CaLi4O14PbTa4 (space group Cmmm, #65) by MACE-MPA-0 (machine-learned potential) (remark: doubtful: the cell and its end members may not have kept one structure) => energy relative to the composition-weighted average of Li2PbTa2O7 and Li2CaTa2O7 in their I4/mmm forms -0.600 meV per atom